crystal & system & theory & remark & energy of the most strongly bound state found (relative to the separated reactants) [eV] & reaction energy (from the most strongly bound state found to the separated products) [eV] \\
\hline
alpha-AlF$_3$ (01$\bar{1}$2), 5-fold coordinated site & ligand transfer F* + Al(CH3)3 → CH3* + AlF(CH3)2, which hands CH3 to a top Al atom (originally bonded to 5 F), lateral cell area of 1.92 nm² & HSE06-D3(BJ)//r2SCAN+rVV10 & not checked against measurements & -2.26 & 2.98 \\
amorphous GaF3 & ligand transfer F* + TiCl4 → Cl* + TiFCl3, which hands Cl to a top Ga atom (originally bonded to 5 F), 1.39 nm² cell & RPBE//r2SCAN+rVV10 & not checked against measurements; one site of one small amorphous model & -0.72 & 0.14 \\